First-principles data

MS2 predicts that TiSn2SiO8 (P3m1) (pressure: 4 GPa) has an electron effective mass of 0.86 m0. LDA gives Sn2GeSeTe2 (P3m1) (+0.5% biaxial strain in the (0001) plane) (remark: doubtful: the gap is so narrow that the bands may be inverted) an electron effective mass of 0.11 m0. PBEsol predicts that Cd3ZnSe4 (P3m1) (sheared by +4.5% between the [11-20] and [1-100] axes) has an electron effective mass of 0.05 m0. LAK predicts that SnSi3O8 (P3) (at 1.5 GPa) has an electron effective mass of 0.66 m0. optB88-vdW gives WMoS2Se2 (P3m1) (-3.6% isotropic strain within the (0001) plane) (remark: doubtful: the gap is so narrow that the bands may be inverted) an electron effective mass of 0.65 m0. PBEsol gives Mg3ZnSe4 (P3m1) an electron effective mass of 0.16 m0. PBE gives WMoO6 (P21) (+1% isotropic strain within the (001) plane) (remark: doubtful) an electron effective mass of 0.45 m0. PBEsol predicts that GeSiO4 (Cc) (+2% biaxial strain in the (100) plane) has an electron effective mass of 0.54 m0.